Simulation summary

formula & case & functional & remark & result \\
\hline
amorphous InGaZnO4 (cooled at 3 K/ps) & O atom (bonded to 1 In, 1 Ga and 2 Zn; 2.90 Å from the defect) at interstitial H (charge -1; as a hydroxyl; nearest metals Ga at 2.4 Å, Ga at 2.5 Å, Zn at 2.5 Å, Ga at 2.6 Å and In at 2.7 Å) & HSE06 on r²SCAN geometries & such values missed their lab check; a learned potential made the glass; metals trap two of the electrons, and in HSE06 such forms are almost never as stable as charge +1; includes a lasting rearrangement of the glass & quadrupole coupling C_Q of ¹⁷O -3.93 MHz \\
a-Ga-Zn-O (cation ratio Ga:Zn = 2:1) & O atom (bonded to 3 Ga; 3.14 Å from the defect) at interstitial H (charge +1; as a hydroxyl; nearest metals Ga at 2.2 Å, Ga at 2.3 Å, Ga at 2.6 Å, Ga at 2.8 Å and Ga at 3.4 Å) & r2SCAN meta-GGA & such values missed their lab check; a learned potential made the glass & quadrupole coupling C_Q of ¹⁷O 4.29 MHz; field-gradient asymmetry η 0.38 \\
a-In-Zn-O (cation ratio In:Zn = 1:2) & O atom (bonded to 1 In and 3 Zn; 3.29 Å from the defect) at interstitial H (charge +1; as a hydroxyl; nearest metals Zn at 2.3 Å, Zn at 2.4 Å, In at 2.4 Å, Zn at 2.4 Å and In at 2.8 Å) & LAK on r²SCAN geometries & such values missed their lab check; a learned potential made the glass & quadrupole coupling C_Q of ¹⁷O 3.12 MHz \\
amorphous 1:1:2 indium-gallium-zinc oxide & O atom (bonded to 2 In, 1 Ga and 2 Zn; 3.97 Å from the defect) at interstitial H (charge -1; as H on metal; nearest metals Ga at 1.6 Å, Ga at 2.4 Å, In at 2.4 Å, Zn at 2.5 Å and Zn at 3.2 Å) & HSE06 on r²SCAN geometries & such values missed their lab check; a learned potential made the glass; usually not the lowest form at this charge & quadrupole coupling C_Q of ¹⁷O 2.20 MHz \\